Crystal	Symmetry	System	Theory	Remark	Result
O vacancy with added 2 H near the interface of SiO2 on Si(001) (model 2)	-	1.4 angstroms inside the SiO2 (amorphous) from interface 1	HSE06	one site in one model	M_tot (spin) for charge state 0 0.00 μB
NbSi2	P6222	free-standing 0.82 nm diameter [10-10] nanowire, 30 atoms per repeat, as Nb10Si20, 300 K, current along the wire	r2SCAN	not checked against measurements; magnetic here, unlike the bulk, perhaps spuriously; its moments gain little, and may vanish with more k-points	ballistic conductance G with a rigid -0.2 eV shift of the Fermi level 3.39 G₀; ballistic conductance G with a rigid -0.1 eV shift of the Fermi level 3.22 G₀; ballistic conductance G with a rigid +0.1 eV shift of the Fermi level 3.46 G₀; ballistic conductance G with a rigid +0.2 eV shift of the Fermi level 2.26 G₀